Crystal	Symmetry	Case	Theory	Remark	Result
product complex for the gas-phase ligand-exchange reaction MoOF4 + AlH3 → MoH(O)F3 + AlH2F	-	singlet	ωB97X-V	-	q_Hirshfeld (first reactant fragment) -0.31 e
electron-impact fragmentation of Co(OH)2 gas into the positive ion Co(OH)⁺ and the negative ion OH⁻	-	-	PBE0-D3(BJ)//ωB97X-D3(BJ)	not checked against measurements	thermochemical reaction threshold ΔE(0 K) 10.59 eV
the aqueous cleavage of the Hf-O bond of Hf(OH)3-OTi(OH)3 (a cluster model of doped or mixed HfO2) by F⁻	-	3 further explicit waters, etchant at 1 mol/L, a path on which the metal first binds the new group	PBE0-D3(BJ)/SMD//B3LYP-D4	this method missed its lab check; the metal has fewer neighbors than in many solids, so may react far more easily than its film; the metal may hold too few waters; ωB97M-V's barriers on metals are below measured ones; forms with a further bridge, which can be much lower, were left out	ΔG‡ at 25 °C (maximum rise in G from the reactants or any prior minimum) 55.1 kJ/mol; base-10 logarithm of the per-bond Eyring rate in s⁻¹ at 25 °C and an etchant concentration of 1 mol L⁻¹ 3.1
InGaZnO4 (amorphous)	-	Zn atom (with a share of the trapped electrons; neighbours O at 1.96, 2.01 and 2.12 Å; nearest metal Ga at 2.35 Å; 2.63 Å from the defect) at interstitial H (charge -1; as a hydroxyl; nearest metals Zn at 2.3 Å, Zn at 2.5 Å, Ga at 2.6 Å, Zn at 2.6 Å and Ga at 2.7 Å)	DFT (r2SCAN)	not checked against measurements; a learned potential made the glass; metals trap two of the electrons, and in HSE06 such forms are almost never as stable as charge +1; without the cell's charged background, about 0.2 eV higher per unit of positive charge; with the core hole its sign may differ	initial-state chemical shift of the Zn 1s binding energy from its mean in the defect-free film 0.73 eV; Zn 1s binding energy shift without final-state effects, relative to the same atom in the absence of the defect 0.67 eV
wurtzite GaN	P63mc, no. 186	Ta_{i} migration, path: the lowest for long-range travel within one plane, charge +2	DFT (PBEsol)	a rival form or path lies close; the supercell may bias an open shell's anisotropy; not checked against measurements	lowest eigenvalue of the saddle-point elastic dipole tensor relative to the orientation-averaged ground state (positive for lattice expansion) -5.8 eV; ΔP_2 (ΔP_1 ≤ ΔP_2 ≤ ΔP_3), principal values of the saddle-point elastic dipole minus the orientation-averaged ground-state dipole, positive = expansive 0.6 eV; ΔP_max, largest principal elastic dipole of the transition state after subtracting the orientation-averaged ground-state dipole (positive for dilatation of the crystal) 11.6 eV
gas-phase reaction Rh(Me-amd)3 + H2 → RhH(Me-amd)2 + HMe-amd	-	Me-amd: N,N'-dimethylacetamidinato	PBE0-D3(BJ)	not checked against measurements; oxidative addition wasn't searched	enthalpy of activation, ΔH‡, at T = 298 K for a single step, with separated reactants as the zero of enthalpy 87.9 kJ/mol; entropy of the transition state relative to the separated reactants at 298 K and 1 bar, single step -134 J/(mol K)
(311) twin boundary in rutile SnO2	-	-	hybrid DFT (HSE06)	not checked against measurements; the cut leaves faces that lie above the crystal's plain ones	W_sep 2.36 J m-2
Si(100)-(2×1) with two Cl atoms per dimer, one at each end	-	F atom (bonded to Si of the surface; F-surface Si 1.65 Å) of reacted NF3 (split into N (on Si) and 3 × F (on Si)), coverage 0.85 per nm²	PBEsol ΔSCF on r²SCAN+rVV10 geometries	not checked against measurements; other products may be lower	F 1s binding energy shift relative to F bonded to N in gas-phase NF3 -3.56 eV